| Crystal | Space group | System | Theory | Remark | Result |
|---|---|---|---|---|---|
| an O vacancy holding two H in amorphous InGaZnO4 of low density (4.75 g/cm³) | - | mean over sites | HISS | a learned potential made the glass; not checked against measurements | ΔEr per H, empty vacancy (charge 0) + H₂(g) → filled vacancy (charge 0), Fermi level at the conduction-band minimum, negative = exothermic 0.02 eV; ΔEr per H, empty vacancy (charge +2) + H₂(g) → filled vacancy (charge 0), Fermi level at the conduction-band minimum, negative = exothermic -0.68 eV |
| HfO₂, polar orthorhombic Pca21 structure, O sublattice 1.56% vacant with no charge compensation | - | zero stress, Hf₃₂O₆₃ supercell, single domain, axis 1 ∥ long axis, axis 3 ∥ P (fluorite reference) | DFT-HSE06 | not checked against measurements | piezoelectric coefficient d33 -2.0 pm/V; piezoelectric coefficient d31 -3.5 pm/V; piezoelectric coefficient d32 -1.5 pm/V; piezoelectric coefficient d15 -3.1 pm/V; piezoelectric coefficient d24 5.5 pm/V; film piezoelectric modulus d33,f under substrate clamping, along c -3.45 pm/V |
| aqueous C3H3N2⁻ | - | singlet; ligand, in any protonation state: imidazole | B3LYP-D4/C-PCM with no outer waters | - | highest harmonic vibrational frequency 3208 cm⁻¹ |
| beta-N₄Si₃ | P6₃/m, No. 176 | V_N–C_Si center, most favourable atomic arrangement for each defect charge | DFT-HSE06 | not checked against measurements | E_f(strained) − E_f(unstrained) for q = +3 at EF = E_VBM, hydrostatic ΔV/V0 = -1.5% -50 meV; E_f(strained) − E_f(unstrained) for q = +3 at EF = E_VBM, hydrostatic ΔV/V0 = +1.5% 30 meV; ΔE_form (-2% biaxial strain, (001) plane, q = +3, EF at VBM) 240 meV; ΔE_form (+2% biaxial strain, (001) plane, q = +3, EF at VBM) -488 meV; ΔE_form (-1% strain, uniaxial stress ∥ [100], q = +3, EF at VBM, most stable orientation) -29 meV; ΔE_form (+1% strain, uniaxial stress ∥ [100], q = +3, EF at VBM, most stable orientation) -106 meV |
| reaction [Hf(OH)₄(H₂O)₂] + Br⁻ + H⁺ ⇌ [HfBr(OH)₃(H₂O)₂] + H₂O in aqueous solution | - | - | LC-ωPBE-D3(BJ)/SMD//B3LYP-D4 with no outer waters and a literature proton hydration energy | not checked against measurements, and ωB97M-V/SMD's mean absolute error on binding constants is 8.1 log units | log_10 K (25 °C) 9.1 |
| gas-phase ion-pair formation e⁻ + SnCl(OEt) → Sn(OEt)⁺ + Cl⁻ + e⁻ | - | - | ωB97M-V//ωB97X-D3(BJ) | not checked against measurements | thermochemical threshold Eth(0 K) 6.95 eV |
| reaction Ti(CH3)2Cp2(g) + 3 Al(C2H5)3(g) → Al3Ti(s) + 12/5 CpH(g) + 9 C2H4(g) + 53/10 H2(g) | - | - | ωB97M(2) with measured sublimation enthalpies and rev-vdW-DF2's formation energy of the solid | the same calculation in ωB97M-V missed its lab check | ΔrH(298 K) 8.76 eV |
| loss of H⁺ from the neutral complex [NiF₂(H₂O)₄] to give [NiF₂(OH)(H₂O)₃]⁻ in water | - | - | PBE0-D3(BJ)/SMD//B3LYP-D4 with 12 explicit outer waters | the same calculation in ωB97M-V/SMD missed its lab check; the method's mean absolute error on like measurements is 2.2 log units | acid dissociation constant (pKa) at 25 °C 9.7 |
| Cu(111) (clean surface) | - | reaction RuO4 → RuO3* + O* at a full inhibitor layer of trichloro(propyl)silane (bound by Si(nPr)Cl3 → SiC3H7Cl2* + Cl*; 2.0 per nm²), less one molecule per cell,, surface cell area 1.48 nm² | r2SCAN+rVV10 | not checked against measurements; the inhibitors move aside, over an unknown barrier | TS energy relative to separated reactants -2.95 eV; activation energy from the adsorbed state 0.68 eV; change in transition-state energy on inhibition, inhibited minus uninhibited, most favourable site on each surface -0.14 eV; reaction energy with the products still adsorbed, referenced to the separated reactants -3.10 eV |
| cyclo[CH(CH₂CH₃)CH₂CH₂CH₂CH₂]* → cyclo[C(CH₂CH₃)CH₂CH₂CH₂CH₂]* + H* on Ni(111) | - | - | optB88-vdW//rev-vdW-DF2 | not checked against measurements | ΔrE for separately adsorbed species 0.55 eV |
| amorphous SiO2 with 4.1 OH per nm², carrying the product of O-H* + Ru(EtCp)(dmpd) → O-Ru(EtCp)* + Hdmpd | - | reaction Ru(EtCp)* + H2 → RuH* + EtCpH, 1.45 nm² cell, gas at 10 Pa | transition-state theory on ωB97M-V//r2SCAN+rVV10 | not checked against measurements; one patch of a glass that a learned potential made; the precursor's own reaction is doubtful; the reference surface isn't in its lowest form; the reference surface relaxed to a lower form; the saddle may be that of another motion; the slab has a lower form; with estimated vibrations | Arrhenius activation energy of the reaction from the adsorbed state at 250 °C 1.74 eV; log10 of the surface reaction rate constant relative to the adsorbed state, k in s⁻¹, T = 250 °C -4.0; lg(k_rev/s⁻¹), T = 250 °C 2.9; lg(rf / s⁻¹) per site, reverse reaction excluded, T = 250 °C -10.9 |
| dissociation of adsorbed CHCCH into adsorbed CHC and CH on the Si-terminated CoSi₂(111) surface | - | - | harmonic transition-state theory on r2SCAN+rVV10//rev-vdW-DF2 | the same calculation in rev-vdW-DF2 missed its lab check on barriers | log10 of the forward rate constant in s⁻¹ at 200 °C -2.5; log10 of the forward rate constant in s⁻¹ at 300 °C 0.2; log10 of the forward rate constant in s⁻¹ at 400 °C 2.1; log10 of the backward rate constant in site⁻¹ s⁻¹ at 300 °C and unit coverages 8.0 |